post-perovskite MgGeO3 [Cmcm, No. 63] / PBE0 / magnetic moment per atom: 0.00 Bohr magnetons per atom
SnFeMn3As [Pmm2, No. 25] / r2SCAN / E_f: -0.14 eV/atom
FeF4 [P1, No. 1] / r2SCAN+U / mass per unit volume: 3.50 g/cm3 / energy above the convex hull of competing phases: 71 meV atom⁻¹
Mn2Mg4GeO8 [I4/mmm, No. 139] / r2SCAN / E_f: -2.45 eV/atom
Co2(BO3)(CO3) [P-1] / r2SCAN / magnetic moment per atom: 0.00 Bohr magnetons per atom
Cs12Fe2Mo4O21 [P1] / r2SCAN+U / volume per atom: 25.8 Å³/atom
Li2ZrBr5Cl [Cc] / r2SCAN / volume per atom: 27.7 Å³/atom
Fe2CoRhIr2 [P-3m1] / r2SCAN / magnetic moment per atom: 1.99 Bohr magnetons per atom